Computed values

formula & space group & system & theory & median photon energy hν for optical transitions [eV] \\
\hline
bismuth niobium oxide BiNbO4 & C2, No. 5 & with the lattice vectors of BiVO4 & DFT-PBEsol & 6.641 \\